DFT results

hybrid DFT (HSE06) gives a Zn substitutional on Ag (Zn$_{Ag}$) in NbAg$_{3}$S$_{4}$ (P-43m, #215) (substitution level 1/12) a length of lattice vector a of 6.105 Å, a mean dopant–neighbour distance over the 4 closest atoms of 2.374 Å and a relative change in volume per atom of -0.801 %.
DFT (r2SCAN) gives a Cu substitutional on Ru (Cu$_{Ru}$) (site 3 of 4) in NiCo$_{7}$Ru$_{4}$ (P3m1, #156) (6.25% Cu-doped) a length of lattice vector a of 2.586 Å, a lattice constant c of 24.50 Å, a mean dopant–neighbour distance over the 12 closest atoms of 2.589 Å and a relative change in volume per atom of -0.399 %.
DFT (LDA) predicts that GaKSe$_{2}$ (C2/c, #15) has an electron effective mass of 0.23 m_0.
DFT (LDA) gives a (001) film of Fe4Zn3 (about 10 Å thick ({100} on the underlying cubic axes)) a N(E) within ~0.2 eV of E$_{F}$ of 0.994 states/eV per atom, a spin polarization P close to the Fermi level of 22.52 % and a maximum atom-resolved spin moment of 1.890 μ_B.
PBEsol+DMFT predicts that a Hf substitutional on Ti (Hf$_{Ti}$) in Sn$_{4}$TaTi (I4/mcm, #140) (substitution level 1/4) has a maximum long-time d-shell magnetic moment in the paramagnetic phase of 0.254 μ_B and a max. d-shell μ$_{inst}$ of 1.621 μ_B.
evGW@r2SCAN gives a S substitutional on O (S$_{O}$) (site 2 of 2) in CaSr$_{5}$O$_{6}$ (C2/m, #12) (substitution level 1/24) a calculated largest energy gap near the Fermi level of 5.200 eV and a calculated HOMO-LUMO gap of 5.200 eV.
DFT-PBEsol predicts that a P substitutional on Li (P$_{Li}$) in FeLa$_{2}$LiO$_{6}$ (R-3, #148) (substitution level 1/4) (remark: not the ground state; doubtful: the cell isn't fully relaxed) has a calculated largest energy gap near the Fermi level of 0.663 eV and a calculated HOMO-LUMO gap of 0.000 eV.
MACE-MPA-0 (machine-learned potential) predicts that Te substituting for As (site 2 of 2) in Ga5N2PAs2 (R3m) (1 in 8) has a substitution energy of 0.43 eV.
DFT-PBEsol gives a neutral Si vacancy (next to 9 Mo and 1 Ni) in Mo9NiSi6 (C2) (32-atom cell, from the pure elements) a formation energy of 3.35 eV.
r2SCAN-L predicts that a neutral O-site vacancy (V$_{O}$) (4-fold site) in LiO$_{2}$ (P2$_{1}$/c, #14) (calculated in a cell of 24 atoms) (remark: doubtful: the moment doesn't fit the electron count, so bands are partly filled on this k-mesh) has a calculated largest energy gap near the Fermi level of 4.052 eV and a calculated HOMO-LUMO gap of 0.000 eV.
WC gives a neutral O interstitial defect (O$_{i}$) in ordered Cd$_{0.5}$Zn$_{0.5}$S (P-4m2, #115) (32-atom cell, μ$_{i}$ = μ$_{i}$(pure element)) (remark: doubtful: it includes the strain energy of another functional's geometry) a formation energy of 0.18 eV.
hybrid DFT (HSE06) gives MoW$_{2}$Ta$_{3}$ (11-20) (P3m1, #156) (thickness t = 4.6 Å) a N(E) within ~0.2 eV of E$_{F}$ of 1.034 states/eV per atom.